{"formula": "ZnPt6Sc", "sg": "P4/mmm", "xc": "HSEsol", "lowest zone-centre optic mode frequency (negative when imaginary) [cm-1]": 86.47}
{"formula": "RuCu2Al4", "sg": "Cmmm", "xc": "GGA-PBEsol", "E_form [eV/atom]": -0.40}
{"formula": "Al4Pd5La", "sg": "P4/mmm", "xc": "r²SCAN", "ρ [g/cm3]": 8.137, "average nearest-neighbour interatomic distance [Å]": 2.657, "a [Å]": 3.124, "c lattice constant [Å]": 16.29, "average distance from the La site to its 14 nearest neighbors [Å]": 3.263}
{"formula": "ZnMg3STeSe2", "sg": "Amm2", "xc": "GGA-PBEsol", "mean atomic volume [A^3/atom]": 25.8}